| crystal | space group | case | functional | remark | result |
|---|---|---|---|---|---|
| calcium fluoride | Fm-3m | interstitial He diffusion, path: the lowest for long-range travel, charge 0 | DFT (r2SCAN) | not checked against measurements | migration barrier 1.55 eV; migration volume (positive if pressure raises the barrier) 6.3 Å³; slope of the migration barrier with tensile biaxial strain in the (001) plane (minimum over orientations) -55 meV/%; slope of the migration barrier with tensile biaxial strain in the (001) plane (maximum over orientations) -48 meV/%; slope of the migration barrier with tensile strain under uniaxial stress along [110] (minimum over orientations) -23 meV/%; slope of the migration barrier with tensile strain under uniaxial stress along [110] (maximum over orientations) -3 meV/% |
| AlH(CH3)2 on Al/Ni-terminated NiAl(110) in the presence of preadsorbed CH2CHCH2 (3.2 × 10¹⁴ cm⁻²) | - | 0.94 nm² cell | rev-vdW-DF2 | this method missed its lab check on clean surfaces | adsorption energy (negative if bound) -1.74 eV; change in adsorption energy from the clean surface (positive if weaker) 0.04 eV |
| titanium monosilicide | Pnma | La_Si defect, rich limits set by the pure elements or spontaneous vacancies, ignoring other compounds | DFT (r2SCAN) | not checked against measurements | solution energy (Ti-rich, La from bulk La) 3.57 eV; solution energy (Si-rich, La from bulk La) 5.18 eV |
| formation of CHOH* and O* from HCOOH* on the Rh(111) slab with EtCp preadsorbed at a surface density of 1.9 nm⁻² | - | 1.57 nm² cell | optB88-vdW//rev-vdW-DF2 | not checked against measurements | reaction energy (each species adsorbed separately) 0.27 eV |
| WO2Cl2 + H2O2 → WO2(OOH)Cl + HCl TS (protolysis, gas phase) | - | singlet path | ωB97X-D3(BJ) | - | W-Cl distance (breaking bond) 2.67 Å; W-Cl Mayer bond order (breaking bond) 0.45; H-O distance (breaking bond) 1.29 Å; H-O Mayer bond order (breaking bond) 0.36; W-O distance (forming bond) 2.09 Å; W-O Mayer bond order (forming bond) 0.76 |
| a-SiO2, surface OH number density = 4.1 per nm² | - | etch step (*O)3Si(OH) + HF(g) + HF(g) → (*O)2SiF(OH) + *OH + HF(g) (HF breaking the Si-O back bond, with a second HF as the proton's relay), at a site where one Si atom starts bonded to O at 1.60, O at 1.63, O at 1.64, O at 1.64 Å, 1.45 nm² cell | transition-state theory on ωB97M-V//r2SCAN+rVV10 | r2SCAN+rVV10 missed its lab check on barriers; one patch of a glass that a learned potential made; one site of one small amorphous model; the surface is metastable, as it has a lower form | log10 of the rate constant of crossing the barrier in s⁻¹ (from the adsorbed state, 25 °C) -9.3; log10 of the rate constant of crossing the barrier in s⁻¹ (from the adsorbed state, 250 °C) -0.2; log10 of the rate constant of crossing the barrier in s⁻¹ (from the adsorbed state, 600 °C) 4.7 |
| amorphous In-Ga-Zn oxide (In:Ga:Zn = 2:1:2) | - | O atom (bonded to 2 Ga and 2 Zn; 2.65 Å from the defect) at interstitial H (charge +1; as a hydroxyl; nearest metals Zn at 2.4 Å, Zn at 2.4 Å, In at 2.5 Å, In at 2.6 Å and Ga at 2.7 Å) | DFT (r2SCAN) | such values missed their lab check; a learned potential made the glass | quadrupole coupling C_Q of ¹⁷O -2.95 MHz; field-gradient asymmetry η 0.55 |
| amorphous In-Zn oxide (In:Zn = 1:5) | - | O atom (of those within 4 Å) whose 1s level changes most at an O vacancy (charge +2) | r2SCAN with a full core hole | such values missed their lab check; a learned potential made the glass; some sites aren't minima in HSE06; some sites include a lasting rearrangement of the glass | scatter (1σ) of the shift of the centroid of the O K-edge absorption (over 25 sites) 0.26 eV; shift of the centroid of the O K-edge absorption (relative to the same atom without the defect, mean over the 3 sites where it's bonded to 2 In and 2 Zn) -0.22 eV; shift of the centroid of the O K-edge absorption (relative to the same atom without the defect, mean over the 11 sites where it's bonded to 1 In and 3 Zn) -0.06 eV; shift of the centroid of the O K-edge absorption (relative to the same atom without the defect, mean over the 9 sites where it's bonded to 4 Zn) -0.08 eV |